First-principles data

crystal	space group	theory	result
ZnAu2Pd6	No. 12	r2SCAN meta-GGA	electrons per atom (filled shells, Pd 4d) 9.4; band centre from the Fermi level (filled shells, Pd 4d) -2.34 eV; electrons per atom (filled shells, Au 5d) 9.7; band centre from the Fermi level (filled shells, Au 5d) -4.02 eV; electrons per atom (filled shells, Zn 3d) 10; band centre from the Fermi level (filled shells, Zn 3d) -6.87 eV
Ga5CuS8	No. 111	r2SCAN meta-GGA	bulk modulus 53 GPa